Q: What does r²SCAN give for Ca4N2S (Cmcm) (at 300 kelvin)?
A: The lattice thermal conductivity is 4.2 W/(m K), the lattice thermal conductivity κ_l in the absence of isotopic disorder is 4.3 W/(m K), the κ_lat (grain size 100 nm) is 3.4 W/(m K), the lattice thermal diffusivity α_L is 2.2 mm²/s, the volumetric heat capacity at constant volume is 1.92 MJ/(m³ K) and the heat-capacity-weighted anharmonic phonon linewidth as a percentage of frequency is 2.5.

Task: estimate the r²SCAN result for YScSe3 (Pnma) (at 600 kelvin).
Answer: phononic part of the thermal conductivity for heat flow along the crystallographic a axis 1.1 W/(m K), b-direction phonon thermal conductivity k_ph 0.94 W/(m K) and lattice thermal conductivity along the c axis 0.89 W/(m K)

Q: What does r2SCAN+U give for CeOCl (P4/nmm) (at 600 K)?
A: The lattice thermal conductivity is 2.6 W/(m K), the lattice thermal conductivity κ_l in the absence of isotopic disorder is 2.6 W/(m K), the κ_lat (grain size 100 nm) is 2.2 W/(m K), the lattice thermal diffusivity α_L is 1.2 mm²/s, the volumetric heat capacity at constant volume is 2.10 MJ/(m³ K) and the heat-capacity-weighted anharmonic phonon linewidth as a percentage of frequency is 4.6.

Task: estimate the r2SCAN+rVV10 result for CrSeS (P63mc) (at 600 kelvin).
Answer: phononic part of the thermal conductivity for heat flow along the crystallographic a axis 21 W/(m K), b-direction phonon thermal conductivity k_ph 21 W/(m K) and lattice thermal conductivity along the c axis 1.1 W/(m K)

Q: What does r²SCAN give for K3BaCu7S6 (C2/m) (at 300 K)?
A: The phononic part of the thermal conductivity for heat flow along the crystallographic a axis is 1.2 W/(m K), the b-direction phonon thermal conductivity k_ph is 1.1 W/(m K) and the lattice thermal conductivity along the c axis is 0.90 W/(m K).

Task: estimate the r²SCAN result for CrN (P63/mmc) (at 600 kelvin).
Answer: lattice thermal conductivity 33 W/(m K), lattice thermal conductivity κ_l in the absence of isotopic disorder 33 W/(m K), κ_lat (grain size 100 nm) 18 W/(m K), lattice thermal diffusivity α_L 7.7 mm²/s, volumetric heat capacity at constant volume 4.27 MJ/(m³ K) and heat-capacity-weighted anharmonic phonon linewidth as a percentage of frequency 1.3

In the lab, BaSnO3 (Pm-3m) shows a thermal conductivity of 9.7 W/(m K) (ceramic, 298 K, 95% dense, laser flash).
Q: What does r²SCAN give for cubic BaSnO3 (Pm-3m) (at 300 kelvin)?
A: The lattice thermal conductivity is 8.4 W/(m K), the lattice thermal conductivity κ_l in the absence of isotopic disorder is 8.5 W/(m K), the κ_lat (grain size 100 nm) is 6.1 W/(m K), the lattice thermal diffusivity α_L is 3.5 mm²/s, the volumetric heat capacity at constant volume is 2.43 MJ/(m³ K) and the heat-capacity-weighted anharmonic phonon linewidth as a percentage of frequency is 2.3.

Q: What does r²SCAN give for monoclinic GaAlO3 (C2/m) (at 300 kelvin)?
A: The phononic part of the thermal conductivity for heat flow along the crystallographic a axis is 19 W/(m K), the b-direction phonon thermal conductivity k_ph is 37 W/(m K) and the lattice thermal conductivity along the c axis is 22 W/(m K).

Task: estimate the r²SCAN result for SmTaO4 (P2/c) (at 300 K).
Answer: lattice thermal conductivity 7.4 W/(m K), lattice thermal conductivity κ_l in the absence of isotopic disorder 7.5 W/(m K), κ_lat (grain size 100 nm) 4.9 W/(m K), lattice thermal diffusivity α_L 3.0 mm²/s, volumetric heat capacity at constant volume 2.47 MJ/(m³ K) and heat-capacity-weighted anharmonic phonon linewidth as a percentage of frequency 1.8

Q: What does r2SCAN+rVV10 give for NbOBr2 (C2) (at 300 K)?
A: The phononic part of the thermal conductivity for heat flow along the crystallographic a axis is 1.5 W/(m K), the b-direction phonon thermal conductivity k_ph is 13 W/(m K) and the lattice thermal conductivity along the c axis is 10 W/(m K).

Task: estimate the r²SCAN result for SnW2O8 (P2/c) (at 300 K).
Answer: lattice thermal conductivity 9.0 W/(m K), lattice thermal conductivity κ_l in the absence of isotopic disorder 9.1 W/(m K), κ_lat (grain size 100 nm) 4.8 W/(m K), lattice thermal diffusivity α_L 3.7 mm²/s, volumetric heat capacity at constant volume 2.41 MJ/(m³ K) and heat-capacity-weighted anharmonic phonon linewidth as a percentage of frequency 1.4

Q: What does r²SCAN give for BaCuO2 (Cmcm) (at 300 K)?
A: The lattice thermal conductivity is 3.7 W/(m K), the lattice thermal conductivity κ_l in the absence of isotopic disorder is 3.8 W/(m K), the κ_lat (grain size 100 nm) is 3.1 W/(m K), the lattice thermal diffusivity α_L is 1.7 mm²/s, the volumetric heat capacity at constant volume is 2.21 MJ/(m³ K) and the heat-capacity-weighted anharmonic phonon linewidth as a percentage of frequency is 2.9.

Q: What does r²SCAN give for Ba2P2TeO9 (P-1) (at 300 kelvin)?
A: The lattice thermal conductivity is 1.4 W/(m K), the lattice thermal conductivity κ_l in the absence of isotopic disorder is 1.4 W/(m K), the κ_lat (grain size 100 nm) is 1.1 W/(m K), the lattice thermal diffusivity α_L is 0.73 mm²/s, the volumetric heat capacity at constant volume is 1.91 MJ/(m³ K) and the heat-capacity-weighted anharmonic phonon linewidth as a percentage of frequency is 3.3.

Q: What does r²SCAN give for Ba3Ga3NbSi2O14 (P321) (at 300 kelvin)?
A: The lattice thermal conductivity is 2.7 W/(m K), the lattice thermal conductivity κ_l in the absence of isotopic disorder is 2.7 W/(m K), the κ_lat (grain size 100 nm) is 2.0 W/(m K), the lattice thermal diffusivity α_L is 1.3 mm²/s, the volumetric heat capacity at constant volume is 2.14 MJ/(m³ K) and the heat-capacity-weighted anharmonic phonon linewidth as a percentage of frequency is 2.6.

Task: estimate the r2SCAN+rVV10 result for Ba2LuInSe5 (Cmc21) (at 600 kelvin).
Answer: phononic part of the thermal conductivity for heat flow along the crystallographic a axis 1.5 W/(m K), b-direction phonon thermal conductivity k_ph 0.54 W/(m K) and lattice thermal conductivity along the c axis 0.72 W/(m K)

Task: estimate the r²SCAN result for Sr2LaCu2GaO7 (Ima2) (at 300 K).
Answer: lattice thermal conductivity 3.0 W/(m K), lattice thermal conductivity κ_l in the absence of isotopic disorder 3.0 W/(m K), κ_lat (grain size 100 nm) 2.5 W/(m K), lattice thermal diffusivity α_L 1.2 mm²/s, volumetric heat capacity at constant volume 2.57 MJ/(m³ K) and heat-capacity-weighted anharmonic phonon linewidth as a percentage of frequency 2.8

Q: What does r²SCAN give for akimotoite (MgSiO3) (R-3) (at 600 kelvin)?
A: The lattice thermal conductivity is 12 W/(m K), the lattice thermal conductivity κ_l in the absence of isotopic disorder is 12 W/(m K), the κ_lat (grain size 100 nm) is 9.1 W/(m K), the lattice thermal diffusivity α_L is 2.8 mm²/s, the volumetric heat capacity at constant volume is 4.14 MJ/(m³ K) and the heat-capacity-weighted anharmonic phonon linewidth as a percentage of frequency is 2.1.

Q: What does r²SCAN give for Ho2HfS5 (Pnma) (at 600 kelvin)?
A: The lattice thermal conductivity is 1.6 W/(m K), the lattice thermal conductivity κ_l in the absence of isotopic disorder is 1.7 W/(m K), the κ_lat (grain size 100 nm) is 1.3 W/(m K), the lattice thermal diffusivity α_L is 0.81 mm²/s, the volumetric heat capacity at constant volume is 2.03 MJ/(m³ K) and the heat-capacity-weighted anharmonic phonon linewidth as a percentage of frequency is 4.2.

Q: What does r2SCAN+rVV10 give for NbS3-I (P-1) (at 300 K)?
A: The lattice thermal conductivity is 13 W/(m K), the lattice thermal conductivity κ_l in the absence of isotopic disorder is 13 W/(m K), the κ_lat (grain size 100 nm) is 7.2 W/(m K), the lattice thermal diffusivity α_L is 6.8 mm²/s, the volumetric heat capacity at constant volume is 1.85 MJ/(m³ K) and the heat-capacity-weighted anharmonic phonon linewidth as a percentage of frequency is 0.79.

Task: estimate the r²SCAN result for Al11O15N (P1) (at 600 K).
Answer: lattice thermal conductivity 12 W/(m K), lattice thermal conductivity κ_l in the absence of isotopic disorder 12 W/(m K), κ_lat (grain size 100 nm) 8.3 W/(m K), lattice thermal diffusivity α_L 3.1 mm²/s, volumetric heat capacity at constant volume 3.96 MJ/(m³ K) and heat-capacity-weighted anharmonic phonon linewidth as a percentage of frequency 1.7

Task: estimate the r2SCAN+rVV10 result for K2GeSe3 (P-1) (at 300 kelvin).
Answer: lattice thermal conductivity 0.66 W/(m K), lattice thermal conductivity κ_l in the absence of isotopic disorder 0.67 W/(m K), κ_lat (grain size 100 nm) 0.57 W/(m K), lattice thermal diffusivity α_L 0.51 mm²/s, volumetric heat capacity at constant volume 1.29 MJ/(m³ K) and heat-capacity-weighted anharmonic phonon linewidth as a percentage of frequency 5.2

Task: estimate the r²SCAN result for Ca3Ta2O8 (I41/a) (at 600 kelvin).
Answer: lattice thermal conductivity 1.5 W/(m K), lattice thermal conductivity κ_l in the absence of isotopic disorder 1.5 W/(m K), κ_lat (grain size 100 nm) 1.4 W/(m K), lattice thermal diffusivity α_L 0.51 mm²/s, volumetric heat capacity at constant volume 2.93 MJ/(m³ K) and heat-capacity-weighted anharmonic phonon linewidth as a percentage of frequency 7.9

Q: What does r²SCAN give for K5ScO4 (Pmmn) (at 300 kelvin)?
A: The phononic part of the thermal conductivity for heat flow along the crystallographic a axis is 2.3 W/(m K), the b-direction phonon thermal conductivity k_ph is 2.0 W/(m K) and the lattice thermal conductivity along the c axis is 1.6 W/(m K).

Q: What does r²SCAN give for Gd2Si2O7 (P41212) (at 600 kelvin)?
A: The phononic part of the thermal conductivity for heat flow along the crystallographic a axis is 2.4 W/(m K), the b-direction phonon thermal conductivity k_ph is 2.4 W/(m K) and the lattice thermal conductivity along the c axis is 2.6 W/(m K).

Task: estimate the r²SCAN result for Sr2ErRuO6 double perovskite (at 300 kelvin).
Answer: phononic part of the thermal conductivity for heat flow along the crystallographic a axis 3.2 W/(m K), b-direction phonon thermal conductivity k_ph 3.3 W/(m K) and lattice thermal conductivity along the c axis 3.4 W/(m K)

Q: What does r²SCAN give for antiperovskite Li3OBr (Pm-3m) (at 300 kelvin)?
A: The lattice thermal conductivity is 5.1 W/(m K), the lattice thermal conductivity κ_l in the absence of isotopic disorder is 5.3 W/(m K), the κ_lat (grain size 100 nm) is 3.9 W/(m K), the lattice thermal diffusivity α_L is 1.8 mm²/s, the volumetric heat capacity at constant volume is 2.79 MJ/(m³ K) and the heat-capacity-weighted anharmonic phonon linewidth as a percentage of frequency is 4.1.

Q: What does r2SCAN+rVV10 give for Cs3Ho2Br9 (R-3c) (at 300 kelvin)?
A: The lattice thermal conductivity is 0.31 W/(m K), the lattice thermal conductivity κ_l in the absence of isotopic disorder is 0.31 W/(m K), the κ_lat (grain size 100 nm) is 0.29 W/(m K), the lattice thermal diffusivity α_L is 0.27 mm²/s, the volumetric heat capacity at constant volume is 1.14 MJ/(m³ K) and the heat-capacity-weighted anharmonic phonon linewidth as a percentage of frequency is 5.7.

Q: What does r²SCAN give for MoSBr (F-43m) (at 600 kelvin)?
A: The lattice thermal conductivity is 2.6 W/(m K), the lattice thermal conductivity κ_l in the absence of isotopic disorder is 2.7 W/(m K), the κ_lat (grain size 100 nm) is 2.0 W/(m K), the lattice thermal diffusivity α_L is 1.4 mm²/s, the volumetric heat capacity at constant volume is 1.91 MJ/(m³ K) and the heat-capacity-weighted anharmonic phonon linewidth as a percentage of frequency is 1.5.

Q: What does r2SCAN+U give for Y3MoO6 (R-3) (at 600 kelvin)?
A: The phononic part of the thermal conductivity for heat flow along the crystallographic a axis is 7.7 W/(m K), the b-direction phonon thermal conductivity k_ph is 7.7 W/(m K) and the lattice thermal conductivity along the c axis is 6.4 W/(m K).

Task: estimate the r2SCAN+U result for SrMnSeO6 (P312) (at 300 kelvin).
Answer: lattice thermal conductivity 11 W/(m K), lattice thermal conductivity κ_l in the absence of isotopic disorder 11 W/(m K), κ_lat (grain size 100 nm) 7.9 W/(m K), lattice thermal diffusivity α_L 4.8 mm²/s, volumetric heat capacity at constant volume 2.35 MJ/(m³ K) and heat-capacity-weighted anharmonic phonon linewidth as a percentage of frequency 0.82

Task: estimate the r2SCAN+U result for MgNiSiO4 olivine (at 300 kelvin).
Answer: lattice thermal conductivity 11 W/(m K), lattice thermal conductivity κ_l in the absence of isotopic disorder 12 W/(m K), κ_lat (grain size 100 nm) 7.1 W/(m K), lattice thermal diffusivity α_L 4.1 mm²/s, volumetric heat capacity at constant volume 2.77 MJ/(m³ K) and heat-capacity-weighted anharmonic phonon linewidth as a percentage of frequency 1.2

Task: estimate the r²SCAN result for V4Co5As5 (I-4) (at 300 kelvin).
Answer: lattice thermal conductivity 18 W/(m K), lattice thermal conductivity κ_l in the absence of isotopic disorder 18 W/(m K), κ_lat (grain size 100 nm) 9.3 W/(m K), lattice thermal diffusivity α_L 7.0 mm²/s, volumetric heat capacity at constant volume 2.58 MJ/(m³ K) and heat-capacity-weighted anharmonic phonon linewidth as a percentage of frequency 0.35